Simulation summary

## WMoTe$_{4}$ (tungsten molybdenum telluride), nanosheet
DFT (PBE) results
calculated electronic band gap: 1.07 eV

## IrPt7 in Cmmm, -1% biaxial strain in the (001) plane
DFT (PBEsol) results
longest center-to-vertex distance in the Pt coordination polyhedron: 2.786 Å
out-of-plane strain normal to (001): 1.287 %

## antimony trisulfide, nanosheet
PW91 results
E$_{vac}$ − E$_{VBM}$: 5.56 eV

## Sb in Cmmm
revPBE results
calculated electronic band gap: 0.00 eV
measured: Sb (amorphous): band gap 0.1 eV

## HfZrN$_{2}$O in Cm, (010) in-plane biaxial strain of +3%
MACE-MPA-0 (machine-learned potential) results
E$_{strained}$ − E$_{unstrained}$: 23.91 meV atom⁻¹
mean biaxial stress (tension positive): 10.01 GPa

## Li5AgTe3 in P-62m
r2SCAN meta-GGA results
harmonic average of the effective mass of holes over crystal directions: 0.568 m_e

## Zr$_{3}$TaTe$_{8}$ (zirconium tantalum telluride) in P2/m
PBE+D3(BJ) results
formation enthalpy: -0.75 eV per atom

## LiInBr$_{4}$ (lithium indium bromide) in P3m1
r2SCAN+D4 results
remark: doubtful: the gap is so narrow that the bands may be inverted
harmonic average of the effective mass of holes over crystal directions: 2.191 m_e